* strontium zirconium oxide [R-3c, No. 167]: r2SCAN mean atoms-in-molecules (AIM) charge on Sr 1.62 e, mean atoms-in-molecules (AIM) charge on Zr 2.65 e, mean atoms-in-molecules (AIM) charge on O -1.42 e
* Ti<sub>12</sub>PdIn<sub>3</sub> [P4/mmm, No. 123]: r2SCAN mean atoms-in-molecules (AIM) charge on Ti 0.61 e, mean atoms-in-molecules (AIM) charge on Pd -2.35 e, mean atoms-in-molecules (AIM) charge on In -1.68 e
* Rb<sub>4</sub>NpPu<sub>3</sub>O<sub>12</sub> [I4/mmm, No. 139]: r²SCAN+U mean atoms-in-molecules (AIM) charge on Rb 0.84 e, mean atoms-in-molecules (AIM) charge on Np 2.83 e, mean atoms-in-molecules (AIM) charge on Pu 2.57 e, mean atoms-in-molecules (AIM) charge on O -1.16 e
* C<sub>10</sub>H<sub>9</sub>IO<sub>2</sub>S [P-1, No. 2]: r²SCAN+rVV10 mean atoms-in-molecules (AIM) charge on C 0.03 e, mean atoms-in-molecules (AIM) charge on H 0.07 e, mean atoms-in-molecules (AIM) charge on O -1.25 e, mean atoms-in-molecules (AIM) charge on S 1.38 e, mean atoms-in-molecules (AIM) charge on I 0.15 e
* Sc<sub>2</sub>AgIn [Fm-3m, No. 225]: r2SCAN mean atoms-in-molecules (AIM) charge on Sc 1.48 e, mean atoms-in-molecules (AIM) charge on Ag -1.37 e, mean atoms-in-molecules (AIM) charge on In -1.59 e
* MgSnVF<sub>6</sub> [P-31c, No. 163]: r²SCAN+U mean atoms-in-molecules (AIM) charge on Mg 1.79 e, mean atoms-in-molecules (AIM) charge on Sn 1.71 e, mean atoms-in-molecules (AIM) charge on V 1.61 e, mean atoms-in-molecules (AIM) charge on F -0.85 e
* LiAc4AuO8 [Cmmm]: r2SCAN mean atoms-in-molecules (AIM) charge on Li 0.91 e, mean atoms-in-molecules (AIM) charge on Au 0.95 e, mean atoms-in-molecules (AIM) charge on Ac 2.24 e, mean atoms-in-molecules (AIM) charge on O -1.35 e
* ScPd<sub>6</sub>Au [P4/mmm, No. 123]: r2SCAN mean atoms-in-molecules (AIM) charge on Sc 1.67 e, mean atoms-in-molecules (AIM) charge on Pd -0.25 e, mean atoms-in-molecules (AIM) charge on Au -0.19 e
* SrMg<sub>3</sub>In<sub>9</sub> [C2/m, No. 12]: r2SCAN mean atoms-in-molecules (AIM) charge on Sr 1.38 e, mean atoms-in-molecules (AIM) charge on Mg 1.44 e, mean atoms-in-molecules (AIM) charge on In -0.63 e
* DyAl2 [Fd-3m]: r2SCAN mean atoms-in-molecules (AIM) charge on Dy 1.24 e, mean atoms-in-molecules (AIM) charge on Al -0.62 e
* Ca6IrAu [P-31c]: r2SCAN mean atoms-in-molecules (AIM) charge on Ca 1.09 e, mean atoms-in-molecules (AIM) charge on Ir -3.71 e, mean atoms-in-molecules (AIM) charge on Au -2.82 e
* FeCr3(PO4)6 [P1]: r²SCAN+U mean atoms-in-molecules (AIM) charge on Fe 2.11 e, mean atoms-in-molecules (AIM) charge on Cr 2.27 e, mean atoms-in-molecules (AIM) charge on P 3.90 e, mean atoms-in-molecules (AIM) charge on O -1.35 e